Computed values

r²SCAN ΔSCF run on amorphous In-Ga-Zn oxide (In:Ga:Zn = 10:1:1), In atom (with a share of the trapped electrons; neighbours O at 2.17, 2.30, 2.33 and 2.58 Å; nearest metal In at 3.02 Å; 1.56 Å from the defect) at an O vacancy holding one H (charge -1; as H on metal; the missing O was bonded to 2 In and 1 Ga; nearest metals In at 1.6 Å, In at 2.1 Å, Ga at 2.4 Å, Zn at 3.6 Å and In at 3.9 Å) (remark: not checked against measurements; a learned potential made the glass; it may ionize in a larger cell; metals trap two of the electrons, and in HSE06 such forms are almost never as stable as charge +1; without the cell's charged background, about 0.2 eV higher per unit of positive charge) finished: core-level In 3d binding-energy shift (relative to its element's mean in the defect-free film) = -0.14 eV